hexagonal InGaTeSe (#186) was studied in r2SCAN+rVV10, where its formation energy equals -0.53 eV per atom.